Computed values

| crystal | system | theory | net Bader charge of the reacting W atom at the TS [e] | net Bader charge of the reacting C atom at the TS [e] | net Bader charge of the reacting H atom at the TS [e] |
|---|---|---|---|---|---|
| W(110) (clean surface) | reaction FC6H4NH2 → C6H5FN* + H* (by C-H scission), 1.13 nm² cell | r²SCAN+rVV10 | 0.33 | -0.46 | -0.13 |